## amorphous multicomponent oxide with In, Ga and Zn cations in a mole ratio of 1:1:4, Zn atom (with a share of the trapped electrons; neighbours O at 1.95, 2.03 and 2.05 Å; nearest metal Ga at 2.41 Å; 2.92 Å from the defect) at an O vacancy holding one H (charge -1; as H on metal; the missing O was bonded to 2 Ga and 2 Zn; nearest metals Zn at 1.3 Å, Ga at 1.9 Å, Ga at 2.4 Å, Zn at 2.5 Å and Zn at 2.9 Å)
DFT-r2SCAN results
remark: a learned potential made the glass; metals trap two of the electrons, and in HSE06 such forms are almost never as stable as charge +1
gain of s electrons in the atom's sphere (relative to the same atom without the defect): 0.07